DFT results

monoclinic Pu3NiTl2O12 (C2/m) | r2SCAN | sizes of spin moments (with spin-orbit coupling, Ni): 1.52 μB | net spin moment (with spin-orbit coupling): 5.80 μB per formula unit
cubic WMgEuSrO6 (F-43m) | r2SCAN | sizes of spin moments (with spin-orbit coupling, Eu): 6.72 μB | net spin moment (with spin-orbit coupling): 6.97 μB per formula unit
monoclinic Pa2MgRb2Te6 (C2/m) | r²SCAN+rVV10 | sizes of spin moments (with spin-orbit coupling, Pa): 0.97 μB
BaAg2PuCl8 (P-1) | r²SCAN+U | sizes of spin moments (with spin-orbit coupling, Pu): 3.72 μB | net spin moment (with spin-orbit coupling): 3.85 μB per formula unit
hexagonal Nb3YbO6 (P6_322) | r2SCAN | sizes of spin moments (with spin-orbit coupling, Yb): 0.49 μB
orthorhombic UNiNaS3 (Cmcm) | r2SCAN | sizes of spin moments (with spin-orbit coupling, Ni): 0.64 μB | sizes of spin moments (with spin-orbit coupling, U): 1.57 μB | net spin moment (with spin-orbit coupling): 0.91 μB per formula unit
tetragonal AgBa2TeO6 (I4/m) | r2SCAN | sizes of spin moments (with spin-orbit coupling, Ag): 0.40 μB
rhombohedral Pu3CeLi4S8 (R-3m) | r2SCAN | sizes of spin moments (with spin-orbit coupling, Ce): 0.98 μB | sizes of spin moments (with spin-orbit coupling, Pu): 4.55 μB
tetragonal MoNpScO6 (P4_2nm) | r2SCAN | sizes of spin moments (with spin-orbit coupling, Np): 2.42 μB | sizes of spin moments (with spin-orbit coupling, Mo): 0.55 μB | net spin moment (with spin-orbit coupling): 3.87 μB per formula unit
tetragonal Ga2Ir2NiFeTi2 (P-4m2) | r2SCAN | sizes of spin moments (with spin-orbit coupling, Fe): 1.92 μB | sizes of spin moments (with spin-orbit coupling, Ni): 0.00 μB | net spin moment (with spin-orbit coupling): 0.00 μB per formula unit
rhombohedral VPu3Na4S8 (R-3m) | r2SCAN | sizes of spin moments (with spin-orbit coupling, Pu): 4.37 μB | sizes of spin moments (with spin-orbit coupling, V): 2.38 μB | net spin moment (with spin-orbit coupling): 16.56 μB per formula unit
tetragonal PtCo2MnN (P4/mmm) | r2SCAN | sizes of spin moments (with spin-orbit coupling, Mn): 3.19 μB | sizes of spin moments (with spin-orbit coupling, Co): 1.69 μB | sizes of spin moments (with spin-orbit coupling, Pt): 0.34 μB | net spin moment (with spin-orbit coupling): 7.33 μB per formula unit
rhombohedral ZnIrRhBa (R3m) | r2SCAN | sizes of spin moments (with spin-orbit coupling, Rh): 0.30 μB | sizes of spin moments (with spin-orbit coupling, Ir): 0.23 μB | net spin moment (with spin-orbit coupling): 0.48 μB per formula unit
triclinic Os2CuF12 (P-1) | r²SCAN+U+rVV10 | sizes of spin moments (with spin-orbit coupling, Cu): 0.78 μB | sizes of spin moments (with spin-orbit coupling, Os): 1.27 μB
tetragonal AgYbS2 (I4_1/amd) | r2SCAN | sizes of spin moments (with spin-orbit coupling, Yb): 0.43 μB | net spin moment (with spin-orbit coupling): 0.53 μB per formula unit
cubic Np3SrK4O12 (Im-3m) | r²SCAN+U | sizes of spin moments (with spin-orbit coupling, Np): 0.90 μB